Calculated properties

Crystal & System & Theory & Remark & Result \\
\hline
melt-quenched amorphous InGaZnO$_{4}$ (quench rate 270 K/ps) & Ga atom (bonded to 5 O at 1.84 to 2.11 Å), defect-free, quenched sample 4 & HSE06 on r²SCAN geometries & such values missed their lab check; a learned potential made the glass & gallium-71 quadrupolar coupling C_Q -20.0 MHz \\
amorphous Ga-Zn mixed oxide with a molar Ga-to-Zn ratio of 2:1 & Ga atom (with a share of the trapped electrons; neighbours O at 1.94, 1.97, 1.97 and 2.09 Å; nearest metal Ga at 2.41 Å; 2.52 Å from the defect) at interstitial H (charge -1; as a hydroxyl; nearest metals Ga at 2.5 Å, Ga at 2.5 Å, Zn at 2.9 Å, Ga at 3.0 Å and Ga at 3.2 Å) & HSE06 on r²SCAN geometries & such values missed their lab check; a learned potential made the glass; metals trap two of the electrons, and in HSE06 such forms are almost never as stable as charge +1; includes a lasting rearrangement of the glass; the sign means little, as η is near 1 & gallium-71 quadrupolar coupling C_Q 29.5 MHz; EFG asymmetry parameter η 0.98 \\
amorphous In-Ga-Zn-O (In:Ga:Zn = 3:1:2) & Ga atom (bonded to 4 O at 1.82 to 1.88 Å), defect-free, quenched sample 5 & DFT-r2SCAN & such values missed their lab check; a learned potential made the glass & gallium-71 quadrupolar coupling C_Q 22.9 MHz; EFG asymmetry parameter η 0.08 \\
amorphous In-Ga-Zn-O (In:Ga:Zn = 1:2:1) & Ga atom (bonded to 5 O at 1.82 to 1.99 Å), defect-free, quenched sample 1 & LAK on r²SCAN geometries & such values missed their lab check; a learned potential made the glass & gallium-71 quadrupolar coupling C_Q -15.5 MHz \\
amorphous In-Ga mixed oxide with a molar In-to-Ga ratio of 1:1 & Ga atom (bonded to 5 O; 2.51 Å from the defect) at interstitial H (charge -1; as a hydroxyl; nearest metals Ga at 2.5 Å, In at 2.6 Å, In at 2.8 Å, In at 2.9 Å and In at 3.0 Å) & LAK on r²SCAN geometries & such values missed their lab check; a learned potential made the glass; metals trap two of the electrons, and in HSE06 such forms are almost never as stable as charge +1; includes a lasting rearrangement of the glass & gallium-71 quadrupolar coupling C_Q -16.2 MHz \\
amorphous Ga-Zn mixed oxide with a molar Ga-to-Zn ratio of 5:1 & Ga atom (bonded to 4 O; 3.25 Å from the defect) at an O vacancy holding one H (charge -1; as H on metal; the missing O was bonded to 2 Ga and 1 Zn; nearest metals Ga at 1.2 Å, Ga at 1.8 Å, Zn at 2.5 Å, Ga at 3.3 Å and Ga at 3.3 Å) & HSE06 on r²SCAN geometries & such values missed their lab check; a learned potential made the glass; metals trap two of the electrons, and in HSE06 such forms are almost never as stable as charge +1 & gallium-71 quadrupolar coupling C_Q 9.2 MHz \\
amorphous In-Ga-Zn-O (In:Ga:Zn = 2:2:1) & Ga atom (bonded to 4 O at 1.82 to 1.97 Å), defect-free, quenched sample 4 & HSE06 on r²SCAN geometries & such values missed their lab check; a learned potential made the glass & gallium-71 quadrupolar coupling C_Q 32.2 MHz \\
amorphous In-Ga mixed oxide with a molar In-to-Ga ratio of 3:1 & Ga atom (neighbours O at 1.84, 1.85 and 1.89 Å; H at 1.59 Å; nearest metal In at 2.99 Å; 1.59 Å from the defect) at an O vacancy holding one H (charge +1; as H on metal; the missing O was bonded to 3 In and 1 Ga; nearest metals Ga at 1.8 Å, In at 2.3 Å, In at 2.4 Å, In at 2.8 Å and In at 3.7 Å) & HSE06 on r²SCAN geometries & such values missed their lab check; a learned potential made the glass & gallium-71 quadrupolar coupling C_Q 22.5 MHz; EFG asymmetry parameter η 0.78 \\
a-Ga$_{2}$O$_{3}$ & Ga atom (bonded to 6 O; 2.67 Å from the defect) at interstitial H (charge +1; as a hydroxyl; nearest metals Ga at 2.5 Å, Ga at 2.7 Å, Ga at 2.8 Å, Ga at 2.8 Å and Ga at 2.8 Å) & DFT-r2SCAN & such values missed their lab check; a learned potential made the glass & gallium-71 quadrupolar coupling C_Q -13.0 MHz; EFG asymmetry parameter η 0.17 \\
amorphous In-Ga-Zn oxide (In:Ga:Zn = 1:4:1) & Ga atom (bonded to 5 O at 1.87 to 2.04 Å) (the higher in coupling of 2 such), defect-free, quenched sample 1 & LAK on r²SCAN geometries & such values missed their lab check; a learned potential made the glass & gallium-71 quadrupolar coupling C_Q 20.1 MHz \\
amorphous In-Ga mixed oxide with a molar In-to-Ga ratio of 1:2 & Ga atom (bonded to 5 O at 1.85 to 2.02 Å), defect-free, quenched sample 1 & DFT-r2SCAN & such values missed their lab check; a learned potential made the glass; the sign means little, as η is near 1 & gallium-71 quadrupolar coupling C_Q 10.5 MHz; EFG asymmetry parameter η 0.98 \\
amorphous In-Ga-Zn oxide (In:Ga:Zn = 2:1:1) & Ga atom (bonded to 4 O at 1.80 to 1.94 Å), defect-free, quenched sample 4 & DFT-r2SCAN & such values missed their lab check; a learned potential made the glass & gallium-71 quadrupolar coupling C_Q -30.1 MHz; EFG asymmetry parameter η 0.67 \\